DFT results

| Crystal | Space group | Method | Lowest photon energy with direct absorption coefficient α$_{dir}$ ≥ 10 μm⁻¹ [eV] | Coefficient of direct absorption for 589 nm light [per μm] | Photovoltaic efficiency limit of a 0.5 μm film from direct optical transitions [%] |
|---|---|---|---|---|---|
| sodalite-type Li$_4$Be$_3$(PO$_4$)$_3$Br | - | r2SCAN shifted to the HSE06 gap | 8.59 | 0.00 | 0.0 |
| elpasolite Cs2KScCl6 | Fm-3m | r2SCAN+rVV10 shifted to the HSE06 gap | 6.02 | 0.00 | 0.0 |
| Tl$_2$ZnCoF$_6$ | Fm-3m | r2SCAN+U shifted to the HSE06 gap | 5.37 | 0.00 | 0.0 |
| rock-salt RbH | Fm-3m | r2SCAN+rVV10 shifted to the HSE06 gap | 4.10 | 0.00 | 0.1 |
| Fr$_2$RbPuCl$_6$ | Fm-3m | r2SCAN+rVV10 shifted to the HSE06 gap | 6.28 | 0.00 | 0.0 |
| K$_4$BaU$_3$O$_{12}$ | Im-3m | r2SCAN shifted to the HSE06 gap | 4.35 | 0.00 | 0.0 |
| Fr$_2$NaHoCl$_6$ | Fm-3m | r2SCAN+rVV10 shifted to the HSE06 gap | 6.98 | 0.00 | 0.0 |
| Tl$_3$TaS$_4$ | I-43m | r2SCAN shifted to the HSE06 gap + SOC | 3.26 | 0.00 | 4.6 |
| cubic Tm$_2$O$_3$ | - | r2SCAN shifted to the HSE06 gap | 6.65 | 0.00 | 0.0 |
| NaSrAlH$_6$ | F-43m | r2SCAN shifted to the HSE06 gap | 5.32 | 0.00 | 0.0 |
| NaLaOsH6 | F-43m | r2SCAN shifted to the HSE06 gap | 4.36 | 0.00 | 0.0 |
| Ba$_4$CeZr$_3$O$_{12}$ | Im-3m | r2SCAN shifted to the HSE06 gap | 5.20 | 0.00 | 0.0 |
| rock-salt MgSe | Fm-3m | r2SCAN shifted to the HSE06 gap | 4.39 | 0.00 | 0.7 |
| Cs2NaNpF6 | Fm-3m | r2SCAN shifted to the HSE06 gap | 4.43 | 0.00 | 0.5 |
| In3AlF6 | Fm-3m | r2SCAN shifted to the HSE06 gap | 3.48 | 0.00 | 1.9 |
| Fr$_2$NaAcBr$_6$ | Fm-3m | r2SCAN+rVV10 shifted to the HSE06 gap | 6.16 | 0.00 | 0.0 |